DFT results

Calculations on L12 Ir3Ti in Pm-3m with HSE12s yield a density of states within about 0.2 eV of the Fermi level of 0.485 states/eV per atom and a mean Fermi velocity of 5.684 10⁵ m/s.

Calculations on BaSrPt2Ge6 in Amm2 with PET-MAD-S 1.6 (machine-learned potential) yield a lowest optical phonon at the zone centre (negative if imaginary) of 66.08 cm⁻¹.

With DFT-PBEsol, we obtain for Sr2GeO4 in Ama2 a calculated smallest direct gap of 3.249 eV.

With optPBE-vdW, we obtain for trigonal Sn2TiZrC4 in P3m1 a volume of 15.9 Å³ per atom.